Q: What does r2SCAN+rVV10 give for In2S5 (C2/m)?
A: The shear modulus is 13 GPa and the Young's modulus is 32 GPa.